Calculated properties

Fe8Al(210) surface (I4/mmm, tetragonal) by DFT-r2SCAN => surface formation energy 2.4 J m⁻²
NaFeSnO4 (Pnma), (001) surface by r2SCAN+U => surface formation energy 0.7 J m⁻²